First-principles data

HISS run on CmAs (Fm-3m, cubic), (001) face, thickness t = 11.6 Å finished: density of states within about 0.2 eV of the Fermi level = 0.055 states/eV per atom, spin polarisation near the Fermi level = 94.21 %, largest spin moment on one atom = 6.838 μB
DFT-PBEsol run on Ti5In (Cmmm), (100) surface, 8.2 Å film finished: density of states within about 0.2 eV of the Fermi level = 1.544 states/eV per atom
DFT-PBEsol run on Ti6CoGa2 (P-62m, hexagonal) finished: bulk modulus = 135 GPa
BEEF-vdW run on ZrTi5 (P-62m, hexagonal) (remark: doubtful: it includes the strain energy of another functional's geometry) finished: formation energy = 0.03 eV per atom
DFT-PBEsol run on Rb3K2CuP2 (R-3m, rhombohedral) finished: shear modulus (Hill average) = 9.51 GPa, Young's modulus (Hill average) = 24.65 GPa, elastic constant C11 = 37.84 GPa, elastic constant C12 = 14.86 GPa, elastic constant C13 = 5.55 GPa, elastic constant C33 = 53.48 GPa
DFT-PBEsol run on TiNiGe, (110) surface slab, thickness ≈ 8 Å, indices referred to the ordered cell finished: ionization energy = 4.17 eV
SCAN+rVV10 run on Sc5SiTe5 (P-1, triclinic), Se replacing Te (site 3 of 3), substitution level 1/15 (remark: doubtful: it includes the strain energy of another functional's geometry) finished: substitution energy = -0.85 eV
SevenNet-l3i5 (machine-learned potential) run on MgLa2Y (I-4m2, tetragonal), (100) face, thickness t = 7.4 Å finished: surface energy = 0.43 J/m²
vdW-DF2 run on Mg4La5Ag (P4/mmm, tetragonal), neutral Ag self-interstitial, 40 atoms per supercell, pure elements as reference (remark: doubtful: it includes the strain energy of another functional's geometry) finished: formation energy = 1.31 eV
MACE-MPA-0 (machine-learned potential) run on Y4RuCu2Zn (R-3m, rhombohedral), (11-20) face, thickness t = 12.2 Å finished: surface energy = 0.99 J/m²
DFT-r2SCAN run on Ga4P3Sb (Amm2, orthorhombic), Bi replacing Sb, substitution level 1/4 finished: lattice constant a = 3.979 Å, lattice constant b = 7.985 Å, lattice constant c = 11.29 Å, mean distance from the doped site to its 4 nearest neighbours = 2.606 Å, change in volume per atom = 0.675 %
r²SCAN+rVV10 run on YFeF6, Co substituting for Fe in a sheet, 25% Co finished: ionization energy = 8.39 eV
DFT-HSE06 run on Ge3Si2C (P3m1), (11-20) surface, 9.3 Å film (remark: doubtful: the gap is so narrow that the bands may be crossed or inverted) finished: computed smallest direct gap = 0.241 eV
HISS run on BiMnO3 (Pnma), (100) surface, 5.6 Å film (remark: doubtful: this k-mesh is coarse for a metal) finished: ionization energy = 6.29 eV
DFT-PBEsol run on CaZn3F8 (Cm, monoclinic), neutral F self-interstitial, calculated in a cell of 36 atoms (remark: doubtful: the moment doesn't fit the electron count, so bands are partly filled on this k-mesh) finished: net spin moment of the cell = 0.660 μB, largest spin moment on one atom = 0.047 μB
DFT (LDA) run on Ca3As2P (P-62m, hexagonal), La replacing Ca (site 2 of 2), substitution level 1/18 (remark: doubtful: it includes the strain energy of another functional's geometry) finished: substitution energy = -0.30 eV